{"compound": "amorphous InGaZnO4", "system": "H atom (of a hydroxyl; nearest O at 1.000 and 1.76 Å; its O has Ga at 1.87 Å (which has 4 O), Zn at 2.09 Å (4 O), Zn at 2.09 Å (4 O)) at interstitial H (charge +1; as a hydroxyl; nearest metals Ga at 2.5 Å, Zn at 2.5 Å, Zn at 2.5 Å, Zn at 2.6 Å and Ga at 3.0 Å)", "method": "LAK on r²SCAN geometries", "remark": "such values missed their lab check, which had only other elements; a learned potential made the glass", "²H QCC (C_Q) [MHz]": 0.193, "asymmetry η_Q of the quadrupole coupling tensor": 0.03}